Computed values

wurtzite gallium nitride (P6₃mc, hexagonal), point defect Ir_Ga, charge +1, spin 1/2, about Cs symmetry, nucleus: Ga with 4 N at 1.93 to 1.99 Å, 3.19 Å from the atom with the most spin, mean of 2 alike / PBEsol on HSE06 geometries / ⁶⁹Ga quadrupolar coupling constant C_Q 13.6 MHz / integrated spin magnetization in the atom's Voronoi volume 0.001 electrons